Calculated properties

Calculations on an O vacancy with added N near the interface of amorphous La2O3 on amorphous SiO2 (0.5 Å into the amorphous La2O3 from interface 1) with HSE06 (remark: one site in one model; the glass itself may hold the carrier; a lower electronic state wasn't relaxed; includes a wider rearrangement of the stack; this method missed its lab check) yield a (+3/+2) charge transition level above the VBM of amorphous La2O3 of 0.25 eV.